| formula | symmetry | case | method | remark | result | experiment |
|---|---|---|---|---|---|---|
| Ta-Al compound Ta$_5$Al$_3$ | Fmmm | neutral vacancy on the tantalum sublattice (11-fold site), periodic cell with 32 atoms | v2-sregTM | - | DOS within ~0.4 eV of E$_F$ 0.543 states/eV per atom | - |
| Mn-Sn compound MnSn$_4$ | Fmmm | - | DFT-PBEsol | - | DOS within ~0.4 eV of E$_F$ 0.592 states/eV per atom; maximum atom-resolved spin moment 2.550 μ_B | - |
| PdRuGeSi (100) | Pmn2$_1$ | film 9.4 angstroms in thickness | LAK | doubtful: it includes the strain energy of another functional's geometry | surface energy σ 1.5 J/m2 | - |
| Cs$_2$AuH$_5$ (cesium gold hydride) | I4mm | barium-for-cesium substitution, 1 out of 8 | r2SCANh | - | calculated largest energy gap near the Fermi level 1.556 eV; calculated energy gap between occupied and unoccupied states 0.000 eV | - |
| Au-Cu compound Au$_2$Cu | I4/mmm | - | OFR2 | - | DOS within ~0.2 eV of E$_F$ 0.272 states/eV per atom; average Fermi velocity 10.49 10⁵ m/s | - |
| PdPt$_{11}$Te$_6$ (palladium platinum telluride) | P1 | dopants on mutually distant sites | DFT-r2SCAN | doubtful: the cells may differ in a second way, such as a distortion that only some of them made, so their differences needn't come from the stated change | defect pairing energy (negative when pairing is favourable) -0.008 eV | - |
| IrPt | P4/nmm | Rh substituting for Ir, 1 in 16 | DFT-PBEsol | doubtful: the average over energy may be far from the value at the Fermi level itself, and can even change the other way | DOS within ~0.4 eV of E$_F$ 1.156 states/eV per atom | - |
| LiBa$_2$RuO$_6$ (lithium barium ruthenium oxide) | Fm-3m | - | DFT-r2SCAN | - | volume per atom 13 Å3/atom | - |
| ZnSbN | Cm | - | rVV10 | - | lattice parameter a 8.020 Å; lattice parameter b 3.337 Å; lattice parameter c 10.96 Å | - |
| MgTi$_4$InC$_2$ (magnesium titanium indium carbide) | P-6m2 | lead-for-magnesium substitution, 1 out of 4 | LAK | doubtful: it includes the strain energy of another functional's geometry | substitution energy -0.9 eV | - |
| Mg-Ga compound Mg$_5$Ga$_2$ | C2/c | (001) facet, film 9.1 angstroms in thickness | MACE-MPA-0 (machine-learned potential) | - | surface energy σ 0.7 J/m2 | - |
| Hf4ZrSe5Te5 | P3m1 | neutral Se vacancy (site 3 of 5), 45-atom cell | HSE06+D3(BJ) | - | DOS within ~0.4 eV of E$_F$ 0.235 states/eV per atom | - |
| K-Au-Sn compound K$_3$AuSn$_4$ | Pmmn | antimony-for-tin substitution (site 2 of 2), 1 out of 16 | DFT-HSE06 | - | substitution energy 0.1 eV | - |
| ZnTiO3 | P-1 | - | DFT-HSE06 | - | calculated lowest direct bandgap 5.129 eV | ZnTiO3 (R-3): band gap 3.1 eV |
| Ba4Ti3O10 | Fmm2 | V substituting for Ti (site 1 of 2), 1 in 6 | DFT-HSE06 | - | substitution energy 2.0 eV | - |
| Fe-Co-Ni compound Fe$_2$CoNi$_3$ | P-3m1 | - | r2SCAN-L | - | DOS within ~0.2 eV of E$_F$ 0.916 states/eV per atom; spin polarization P close to the Fermi level -67.89 %; maximum atom-resolved spin moment 2.563 μ_B | - |
| Nb-Ru compound Nb$_2$Ru | P-3m1 | (10-10) facet, film 15.6 angstroms in thickness | DFT-HSE06 | - | DOS within ~0.2 eV of E$_F$ 0.472 states/eV per atom | - |
| SSb₂SeTe | - | Pb_Sb (site 4 of 6) in a sheet, 1-in-18 replacement | DFT (LDA) | doubtful: the cells may differ in a second way, such as a distortion that only some of them made, so their differences needn't come from the stated change | E$_{vac}$ − E$_F$ 5.6 eV | - |
| RuIr$_2$Si$_2$ (ruthenium iridium silicide) | P-3m1 | palladium-for-iridium substitution, 1 out of 12 | PET-MAD-S 1.6 (machine-learned potential) | - | substitution energy -0.1 eV | - |
| La-Rh-Co compound La$_6$RhCo$_2$ | P-31m | - | r2SCAN+rVV10 | - | heat of formation -0.1 eV atom⁻¹ | - |
| ThSb | Pm-3m | (110) surface, 8.1 Å film | DFT-r2SCAN | - | E$_{vac}$ − E$_F$ 3.5 eV | - |
| ScMnFeB$_2$ (scandium manganese iron boride) | I-4m2 | - | DFT-r2SCAN | - | DOS within ~0.4 eV of E$_F$ 0.468 states/eV per atom; spin polarization P close to the Fermi level 2.30 %; maximum atom-resolved spin moment 2.112 μ_B | - |
| PdPtGe | P63mc | (10-10) surface, 14.2 Å film | DFT-HSE06 | - | DOS within ~0.2 eV of E$_F$ 0.305 states/eV per atom | - |
| Ni-Co-Cu-In compound Ni$_6$Co$_2$CuIn$_6$ | R-3 | - | PET-OMat-S (machine-learned potential) | - | heat of formation 0.0 eV atom⁻¹ | - |
| Hf-Pd-Ag compound HfPd$_2$Ag | P4/mmm | scandium-for-hafnium substitution, 1 out of 8 | DFT-HSE06 | - | DOS within ~0.4 eV of E$_F$ 0.266 states/eV per atom | - |
| zinc-blende BePo (110) | F-43m | film 6.2 angstroms in thickness | DFT-r2SCAN | - | IP 5.1 eV | - |
| Pu-Pd-In compound Pu$_2$Pd$_2$In | P4/mbm | (101) facet, film 5.2 angstroms in thickness | DFT (LDA) | not the ground state; doubtful: it includes the strain energy of another functional's geometry | surface energy σ 1.4 J/m2 | - |
| Ti$_5$C$_4$O | R-3m | neutral vacancy on the carbon sublattice (site 2 of 2), periodic cell with 40 atoms | DFT (LDA) | - | DOS within ~0.4 eV of E$_F$ 0.343 states/eV per atom | - |
| Y$_2$Ir$_3$Si$_5$ (yttrium iridium silicide) | C2/c | indium-for-silicon substitution (site 3 of 3), 1 out of 20 | DFT-r2SCAN | - | lattice parameter a 12.90 Å; lattice parameter b 9.994 Å; lattice parameter c 5.819 Å; avg. dopant–NN distance (5 neighbors) 2.677 Å; per-atom volume change ΔV/V$_0$ 1.487 % | - |
| SnCdGeO$_4$ | Pmc2$_1$ | silicon-for-germanium substitution, 1 out of 4 | DFT-PBEsol | - | lattice parameter a 3.193 Å; lattice parameter b 9.279 Å; lattice parameter c 6.172 Å; avg. dopant–NN distance (3 neighbors) 1.696 Å; per-atom volume change ΔV/V$_0$ -0.090 % | - |
| TaAs$_2$ (tantalum arsenide) | C2/m | neutral tantalum antisite on the arsenic site (8-fold site), periodic cell with 36 atoms | DFT-HSE06 | - | calculated energy gap between occupied and unoccupied states 0.127 eV | - |
| Cu3AgCd2I8 | C2 | - | DFT-PBEsol | - | conduction-band effective mass 0.21 m_0 | - |